crystal, space group, system, method, remark, result, experiment
Hg4SSe2Te, Pmm2, at 2 GPa, PBEsol, -, mean atomic volume 28.3 A^3/atom, -
Co1 Ga1 Ge1 Sc2, "C2/m, #12", -, vdW-DF-cx, -, N(E) within ~0.2 eV of EF 0.670 states/eV per atom, -
CdZnSeTe, R3m, -, HSE06, -, calculated smallest direct gap 0.839 eV, -
Al1 Pb1 Zn1 Zr1, "Pmmm, #47", -, PBEsol, doubtful, mean Fermi speed 5.866 10⁵ m/s, -
Ca3 O5 Si1, "I4/mcm, #140", -, r2SCAN, -, cell parameter a 6.475 angstrom; unit cell dimension c 10.50 angstrom; crystallographic density Dx 3.444 g/cm³; average nearest-neighbor distance 1.969 angstrom, Ca3 O5 Si1 (phase not stated): density = 3.16 g/cm³
FeIr6Al, P4/mmm, spins up-up-down, SOGGA, doubtful, energy relative to the FM-initialized state -11.54 meV per Fe atom, -
Ni5 Pt1 Ru4, "Amm2, #38", -, HSE06, doubtful: it includes the strain energy of another functional's geometry, ΔHf 0.23 eV/atom, -
Al2 As2 O1 Rb2, "C2/m, #12", -, LDA, -, me* 0.33 m_0, -
C20H28O4, "P-1, #2", -, rVV10, doubtful: the cell isn't fully relaxed, me* 1.15 m_0, -
h-ZrRuP, "P-62m, #189", "+1% (11-20) biaxial strain, out-of-plane dimension fixed", PBEsol, -, E_strain 4.655 meV per atom; mean in-plane normal stress in the tension-positive convention 4.987 GPa, -
Cu6 Ta7, "R-3m, #166", -, PBEsol, -, mean atomic volume 14.7 A^3/atom, -
Cr1 Cs1 P2 S7, "C2, #5", -, HISS, -, net spin moment 0.27 μB per atom, -
Cs2 F6 La1 Rb1, "Fm-3m, #225", -, BLYP, -, softest optical mode frequency at q = 0 (negative if unstable) -92.72 cm^-1, -
Hf2ZnAl, Pmmm, -, HSE06, -, B0 110 GPa, -
Fe7 Ti2, "Fmmm, #69", -, PBEsol, -, mean atomic volume 11.7 A^3/atom, -
Ir2 Mg1 Sn2, "P4/nmm, #129", -, r2SCAN, doubtful, crystallographic density Dx 10.50 g/cm³; average nearest-neighbor distance 2.709 angstrom; cell parameter a 4.246 angstrom, -
CmPt2, "Fd-3m, #227", uniaxial strain ∥ [111]: +0.5%, PBEsol, -, cell parameter a 7.635 angstrom; crystallographic density Dx 19.02 g/cm³; average nearest-neighbor distance 2.851 angstrom; minimum first-shell coordination distance d_min of Pt 2.694 angstrom; maximum distance from Pt to its first-shell neighbors 2.705 angstrom; average strain perpendicular to the loading direction -0.131 %, -
C3 Ti2 V2, "R3m, #160", under biaxial strain of -1% in the (0001) plane, LAK, -, N(E) within ~0.2 eV of EF 0.390 states/eV per atom, -
Pb3MgS4, P4/mmm, +3% biaxial strain in the (001) plane, SCAN, -, mean atomic volume 25.9 A^3/atom, -
Ag1 Al1 Cu1 Pt1, "Pmmm, #47", under +1.5% shear between [010] and [100], WC, -, N(E) within ~0.2 eV of EF 0.377 states/eV per atom; mean Fermi speed 6.989 10⁵ m/s, -
Al1 Ga2 N4 Sc1, "Pm, #6", at 4 GPa, PBEsol, -, me* 0.29 m_0, -
S2 Zr1, "P63mc, #186", under biaxial strain of +0.5% in the (0001) plane, r2SCAN+D3(BJ), -, me* 0.73 m_0, -
AlGaN2, P3m1, -1.2% uniaxial strain along [0001], HSE06@PBE, -, calculated smallest direct gap 4.319 eV, -
Ba1 F1 Lu1 Te2, "P4/mmm, #123", -, PET-MAD-S 1.6 (machine-learned potential), -, c44 21.37 GPa; Poisson's ratio νH in the Hill approximation 0.242; isotropic aggregate VP 3.825 km/s; transverse wave speed cT in a polycrystalline solid 2.233 km/s; Debye temperature from elastic wave velocities 236.0 K, -